Simulation summary

[r²SCAN+rVV10] fluorinated (-111) facet of m-HfO2 carrying 18.3 F per square nanometre, etch step *HfF4 + HF(g) → *HfF4-F + H (on 1 O) (HF splitting its H-F bond), Hf site, CN = 7, starting bonds (Å): O 1.96/1.98/2.22, F 2.01/2.05/2.14/2.34, cell 1.31 nm² (remark: the surface is metastable, as it has a lower form): length of the new Hf-F bond in the product = 1.96 Å